DyB2C2 (space group P4/mbm) by DFT-r2SCAN → C p partial density of states at the Fermi level 0.026 per eV per atom of any kind